crystal & symmetry & case & method & result \\
\hline
HfSiC$_2$ & Pmc2$_1$ & (0 1 0) surface plane, 6.2 Å slab & hybrid DFT (HSE06) & calculated smallest direct gap 1.368 eV \\
Ta$_2$MoRh$_9$ & P4/mmm & neutral molybdenum-on-tantalum antisite, supercell size: 48 atoms & hybrid DFT (HSE06) & density of states within about 0.4 eV of the Fermi level 0.456 states/eV per atom \\
Hf5ZrRu6 & Cmmm & (010) surface, 13.6 Å film & PET-OMat-S (machine-learned potential) & surface energy 2.17 J/m2 \\
Ta$_2$VFe & Fm$\bar{3}$m & (1 1 0) surface plane, 6.5 Å slab & DFT (PBEsol) & surface energy 2.92 J/m2 \\